Within rev-vdW-DF2//r2SCAN+rVV10, a neutral Sb atom on Si's site in clean Si(001)-2×1, with its top layer of P (2.36 nm² cell) (remark: r2SCAN+rVV10 missed its lab check; a carrier lies partly on the slab's underside; a state is metallic, and so sensitive to the k-mesh; includes a rearrangement of the surface) is found to have a segregation energy from the ninth atomic layer to the third atomic layer (under a dimer row), negative if favorable of 0.18 eV.